formula, space group, method, overall uniaxial spin fraction at the valence band maximum in HSE06 [%], valley splitting Δv of the valence band edge at the HSE06 level [meV]
orthorhombic ScHTeS, Cmc2_1, HSE06 with spin-orbit coupling, 100, 0.000